At the r²SCAN+rVV10 level, Cs8Au3Cl4F [R-3m] shows a mean Bader basin volume (Cs) of 39.5 Å³, a mean Bader basin volume (Au) of 47.8 Å³, a mean Bader basin volume (Cl) of 39.8 Å³ and a mean Bader basin volume (F) of 23.3 Å³.
At the DFT (r2SCAN) level, Ba2VO2F5 [P-1] shows a mean Bader basin volume (Ba) of 23.8 Å³, a mean Bader basin volume (V) of 6.6 Å³, a mean Bader basin volume (O) of 16.7 Å³ and a mean Bader basin volume (F) of 14.5 Å³.
According to r²SCAN+rVV10, In2SnAs3 [Imm2] has a mean Bader basin volume (In) of 24.3 Å³, a mean Bader basin volume (Sn) of 26.2 Å³ and a mean Bader basin volume (As) of 32.0 Å³.
According to r²SCAN+rVV10, CaLa3S4 [Pm-3m] has a mean Bader basin volume (Ca) of 14.1 Å³, a mean Bader basin volume (La) of 22.3 Å³ and a mean Bader basin volume (S) of 29.3 Å³.
At the DFT (r2SCAN) level, LaRuGa [P4/nmm] shows a mean Bader basin volume (La) of 25.9 Å³, a mean Bader basin volume (Ru) of 20.2 Å³ and a mean Bader basin volume (Ga) of 22.8 Å³.
At the DFT (r2SCAN) level, MgPd6Si4 [P-6m2] shows a mean Bader basin volume (Mg) of 6.3 Å³, a mean Bader basin volume (Pd) of 17.6 Å³ and a mean Bader basin volume (Si) of 13.1 Å³.
According to DFT (r2SCAN), CaMg2Al6O12 [P-6] has a mean Bader basin volume (Ca) of 11.2 Å³, a mean Bader basin volume (Mg) of 4.5 Å³, a mean Bader basin volume (Al) of 3.2 Å³ and a mean Bader basin volume (O) of 12.2 Å³.
According to r²SCAN+rVV10, TlReOBr4 [C2/m] has a mean Bader basin volume (Tl) of 28.1 Å³, a mean Bader basin volume (Re) of 12.9 Å³, a mean Bader basin volume (O) of 12.6 Å³ and a mean Bader basin volume (Br) of 31.6 Å³.
According to DFT (r2SCAN), Mg2Pt9Cu [P4/mmm] has a mean Bader basin volume (Mg) of 4.9 Å³, a mean Bader basin volume (Pt) of 17.7 Å³ and a mean Bader basin volume (Cu) of 10.0 Å³.
At the r²SCAN+rVV10 level, Cs2LiTaSe4 [Fddd] shows a mean Bader basin volume (Cs) of 40.0 Å³, a mean Bader basin volume (Li) of 3.7 Å³, a mean Bader basin volume (Ta) of 16.0 Å³ and a mean Bader basin volume (Se) of 44.1 Å³.
At the r²SCAN+U level, BaMnO3 [P63cm] shows a mean Bader basin volume (Ba) of 23.0 Å³, a mean Bader basin volume (Mn) of 6.6 Å³ and a mean Bader basin volume (O) of 13.1 Å³.
At the DFT (r2SCAN) level, Pd4Pt2In [C2/m] shows a mean Bader basin volume (Pd) of 15.3 Å³, a mean Bader basin volume (Pt) of 16.9 Å³ and a mean Bader basin volume (In) of 13.9 Å³.